Calculated properties

formula; space group; system; method; remark; WF [eV]
Ca-La-Rh-In compound CaLaRh4In2; P-6m2; (11-20) slab, 11.3 Å film; r2SCAN+SOC; -; 3.6
Li-Nb-Fe-Sn compound LiNbFeSn; F-43m; (110) slab, 6.5 Å film; DFT-r2SCAN; -; 3.5
gallium aluminum selenide (GaAlSe2); -; Bi-for-Se substitution (Bi(Se)) (next to 3 Ga) in a sheet, 25% Bi; N12; doubtful; 4.7
yttrium nickel germanide (YNiGe2); Cmcm; (100) slab, 10.1 Å film; r2SCAN+rVV10; -; 4.2
V3C; Cmcm; (010) surface, 12.6 Å film; optPBE-vdW; -; 4.4
EuRu2As2; -; (101) film, about 8 Å thick, with P for the outermost As; DFT-HSE06; -; 4.6
rubidium chromium selenide (RbCrSe2); R3m; (11-20) slab, 3.8 Å film; BLYP; -; 2.9
Hf3MnIr2; P4/mmm; (110) surface, 9.2 Å film; r2SCAN+rVV10; -; 4.2